First-principles data

compound & symmetry & case & functional & orientationally averaged effective hole mass (harmonic average) [m0] & energy relative to the unstrained structure [meV/atom] & σ (uniaxial, tension positive) [GPa] \\
\hline
KO (potassium oxide) & Cmce & under uniaxial strain of +1.5% in the [100] direction, other dimensions fixed & r²SCAN & 4.056 & 0.650 & 1.039 \\